Q: What does BEEF-vdW give for B2AsBi (R3m)?
A: The cell volume per atom is 18 A^3/atom.

Task: estimate the DFT-HSE06 result for AgCdGaTe2Se (Cc) (-3% (100) biaxial strain).
Answer: cell volume per atom 29 A^3/atom

Task: estimate the DFT-PBEsol result for SnHg3S4 (Amm2).
Answer: cell volume per atom 27 A^3/atom

Task: estimate the DFT (LDA) result for InGaTe2 (P3m1).
Answer: cell volume per atom 32 A^3/atom